DFT results

Ge(111):H (one H atop each top-layer Ge atom) at an added H coverage of 4.8 per nm², removal of one surface atom as GeH2(g), periodic surface cell, 1.25 nm² in area by rev-vdW-DF2//r2SCAN+rVV10 (remark: not checked against measurements; a rebuilt layer, which a real surface needn't reach; an upper bound) => lowest removal energy found among the sites, with any ligands supplied by the surface 2.11 eV
an N vacancy with added OH near the interface of Si3N4 on the polar faces of GaN, 1.2 Å into the amorphous Si3N4 from interface 1, the Ga face, (0001), of GaN against Si3N4 by HISS (remark: one site in one model; a metastable level in HSE06; the passivant doesn't stay bonded at the defect; the same calculation in HSE06 missed its lab check) => thermodynamic charge-state transition energy (+2/+1) from the valence band top of GaN 3.17 eV, thermodynamic charge-state transition energy (+1/0) from the valence band top of GaN 2.41 eV
initially bare Mo(110), then modified (added F: 4.8 per nm²), recoil ejection of MoF from the surface, kick along the outward normal to the group MoF as a whole with ligands that it shared with its neighbours, which has 10 Mo-Mo, 1 Mo-F and 2 F-Mo bonds to the surface and whose Mo lies 1.37 Å below the highest atom, 0.84 nm² cell at 0 K, one trajectory after a recoil of 9.81 eV by r2SCAN molecular dynamics => PE gain (t = 145.31 fs) 7.93 eV, PE gain (t = 187.81 fs) 7.95 eV, PE gain (t = 253.19 fs) 7.91 eV
(101) surface of α-cristobalite SiO$_{2}$ with a single-silanol density of 4.9 nm⁻², Co atom (in C8H17CoN2; bonded to 2 N, and to 2 O of the surface) of the adsorbed product of the step O-H* + Co(iPr-amd)2 → O-Co(iPr-amd)* + HiPr-amd (iPr-amd = N,N'-diisopropylacetamidinato), adsorbate coverage of 0.61 per nm² by r2SCAN+rVV10 (remark: the product may have lower forms) => shortest Co–N bond 2.00 Å, length of the longest cobalt–nitrogen bond 2.03 Å, shortest adsorbate–surface Co–O distance 1.86 Å, d$_{max}$(Co–O) to the surface 2.19 Å, perpendicular height above the outermost heavy atom of the adsorbate-free substrate 0.8 Å
monoclinic zirconium dioxide, $\mathrm{O_{i}}$–$\mathrm{Cl_{O}}$ complex, charge -2, spin 1/2, on the O site with 3 Zr at a mean 2.09 Å, about C1 symmetry, nucleus: Zr with 7 O at 2.06 to 2.28 Å, 3.15 Å from the atom with the most spin by r2SCAN on HSE06 geometries (remark: hardly checked against measurements for such a metal; the orbital term is left out, and may be large; the isotropic part lacks core polarization; in a test radical the isotropic part was over 25% off the all-electron value) => ⁹¹Zr anisotropic hyperfine coupling constant b (A∥ = a + 2b) -5.55 MHz
V_O near the a-SiO$_{2}$/1L-MoS$_{2}$ interface, 4.5 Å into the amorphous SiO2 from interface 1, total charge 0, reaction: Si-Si + H2O → Si-OH + H-Si by HSE06+D3(BJ) + transition-state theory with a kT/h prefactor (remark: one path at one site in one model; may include a change elsewhere in the stack; the reactants have a lower arrangement; not checked against measurements) => log10 of the ZPE-corrected forward rate constant in s⁻¹ at 125 °C -13.4, log10 of the ZPE-corrected forward rate constant in s⁻¹ at 400 °C -2.4
Zn$_{2}$SnO$_{4}$ (P$_{4122}$) with a 1.56% F fraction on the O sublattice (7.7×10²⁰ cm⁻³), periodic array of neutral dopants, site beside 3 Zn and 1 Sn, at the undoped r2SCAN lattice, site symmetry 1, no SOC by r2SCAN (remark: the same calculation in HSE06 missed its lab check; another form is close in energy, and other methods may prefer it) => calculated carrier-induced bandgap shift at matched electron density (undoped host, uniform neutralising background) -0.010 eV, shift of the absorption edge to higher energy in the dopant-free host with the same number of extra electrons in jellium 0.955 eV, optical effective mass of the undoped host with the same number of electrons added in a jellium background 0.398 mₑ, unscreened Drude plasma energy with the dopants replaced by jellium at the same free-electron density 1.63 eV
interstitial O in amorphous In-Ga-Zn oxide (In:Ga:Zn = 3:2:1), at a site where it rests at charge 0 as a peroxide ion, with O bonded to Ga at 1.88 Å, In at 2.26 Å, and O bonded to In at 2.10 Å, In at 2.24 Å by HSE06 (remark: a learned potential made the glass; not checked against measurements, and a related check on crystals missed; a single hole may be bound too weakly; one site in one model) => effective electron correlation energy (U) -1.32 eV